DFT results

r2SCAN on HSE06 geometries run on diamond cubic Si [Fd-3m, no. 227], defect pair of a substitutional Al impurity and a substitutional In impurity, charge -1, spin 1/2, about C3v symmetry, nucleus: Si with 4 Si at 2.34 to 2.36 Å, 6.17 Å from the atom with the most spin, mean of 3 alike (remark: the isotropic part lacks core polarization) finished: Si-29 contact hyperfine constant = -17.5 MHz, b(²⁹Si) (A∥ = a + 2b) = -3.15 MHz
HSE06 run on 4H-SiC, defect pair of substitutional B on the Si site and O in an interstitial position, 4H polytype, charge 0, spin 1/2, on the hexagonal site of Si, about C1 symmetry, nucleus: Si with 4 C at 1.86 to 1.91 Å, 1.86 Å from the atom with the most spin (remark: the isotropic part lacks core polarization) finished: Si-29 contact hyperfine constant = 23.4 MHz, b(²⁹Si) (A∥ = a + 2b) = 0.70 MHz